First-principles data

crystal & case & functional & remark & result \\
\hline
short-circuited Mo(110)/ZrO2(001)/Mo(110) capacitor with a monoclinic (P21/c) film & 8 cation planes thick, clamped to the polar phase's lattice, twofold axis a along the polar phase's long axis, bcc Mo strained to fit the film, abrupt single-domain model & r2SCAN+rVV10 & not checked against measurements & out-of-plane electric field strength in the film 0.2 MV/cm \\
symmetric Σ9 (221)[1-10] tilt boundary with P-for-Ni substitution in NiAl (CsCl prototype) & 1.35 solute atoms/nm² & RPBE & not checked against measurements; a lower structure may exist & E_seg (best site, relative to the matching site in bulk NiAl, negative if bound) -1.46 eV \\